formula, system, functional, remark, result
Cl-doped (11-21)[1-100] symmetric tilt GB in hcp Ru, "on an Ru site in the boundary plane, one solute per 0.84 nm²", r²SCAN, this method missed its lab check, E_seg vs. substitutional solute in bulk Ru (E_seg < 0: segregation favored) -0.90 eV
S at the coincidence interface between Ru(0001) and β-Si3N4(0001), "area per solute 1.58 nm², supercell with 25:3 surface cells, rotation angle 30°, in-plane strains in Si3N4 of 2.6% and 2.6%", GGA-PBEsol, "not checked against measurements; an idealized interface, with no sites tried inside the Si3N4", "ΔE_seg for the most stable segregation site, bulk Ru substitutional reference (negative = attractive) -2.59 eV"
Co at the coincidence-site interface joining Ru(0001) to TiN(001), "area per solute 1.01 nm², supercell with 16:11 surface cells, rotation angle 4.3°, in-plane strains in TiN of 3.1% and -0.2%", r²SCAN, "not checked against measurements; an idealized interface, with no sites tried inside the TiN", "ΔE_seg for the most stable segregation site, bulk Ru substitutional reference (negative = attractive) -0.95 eV"